{"compound": "copper molybdate-III", "system": "selenium substituting for copper, 1 in every 4 substituted", "method": "HISS", "remark": "not the ground state", "calculated occupied-unoccupied gap [eV]": 1.339, "total spin magnetic moment of the cell [Bohr magnetons]": 1, "maximum local spin moment [Bohr magnetons]": 0.819}
{"compound": "KCrSeTe", "space_group": "#160", "system": "neutral selenium vacancy, calculated in a cell of 28 atoms", "method": "HSE06", "calculated occupied-unoccupied gap [eV]": 0.000, "total spin magnetic moment of the cell [Bohr magnetons]": 23, "maximum local spin moment [Bohr magnetons]": 3.643}